Computed values

Crystal	Space group	System	Functional	Remark	Result	expt.
B2SbAs	P-4m2, No. 115	-	PET-OMAD-S (machine-learned potential)	-	volume 15.6 Å^3/atom	-
hexagonal GaP	-	(10-10) face, 6.7 Å thick	PBE	-	E_vac − E_CBM 3.77 eV	GaP (F-43m): electron affinity 4 eV (300 K)
L12 Fe3Ni	-	(111) face, 4.0 Å thick	PBEsol	-	mean nearest-neighbour distance 2.469 angstrom; z_max − z_min of the slab's atomic positions 2.119 angstrom; minimum atomic pair distance r_min 2.469 angstrom	-
ordered Sn0.25Si0.25Ge0.5	Pm, No. 6	neutral Ge vacancy (V_Ge) (site 1 of 6), 24-atom supercell	r2SCAN	-	average outward relaxation of the first-neighbor shell around the defect -0.541 angstrom; maximum change in position of a host atom 2.351 angstrom	-
cubic Mn3Ga	Fm-3m, No. 225	(110) face, 4.0 Å thick	PBEsol	not the ground state; doubtful	mean nearest-neighbour distance 2.318 angstrom; z_max − z_min of the slab's atomic positions 2.889 angstrom; minimum atomic pair distance r_min 2.243 angstrom	-
Ta2NbC2Si	I4mm	Mo substituting for Nb, 1 in 5	PBE	-	a-axis lattice constant 3.086 angstrom; c 17.71 angstrom; mean distance between the dopant and its 5 nearest neighbours 2.180 angstrom; volume change per atom -0.625 %	-
CdTiCl6	-	freestanding sheet	r2SCAN	-	E_vac − E_CBM 5.77 eV	-
Ni20B6Sn3	Fm-3m	neutral B vacancy, 29-atom cell, from the pure elements	r2SCAN	-	formation energy 1.91 eV	-
Sc2Te3	R-3m, No. 166	freestanding sheet, 3-layer stack	PBE	-	E_vac − E_CBM 4.89 eV	-
ZrTiO4	C2/m	(110) surface, 7.3 Å film	PW91	doubtful: it includes the strain energy of another functional's geometry	specific surface energy 0.57 J m⁻²	-
HfO2	Pca21	-	HSE06@PBE	-	calculated band gap 6.29 eV	HfO2 (phase not stated): band gap 5.68 eV (approximate value)
Ba2LaAg3O7	Pmmm, No. 47	N replacing O (N_O) (site 1 of 4), x_N = 14.3%	PBE	-	a-axis lattice constant 4.065 angstrom; unit-cell parameter b 4.236 angstrom; c 12.44 angstrom; average distance from the impurity site to its closest neighbour 1.998 angstrom; volume change per atom 0.276 %	-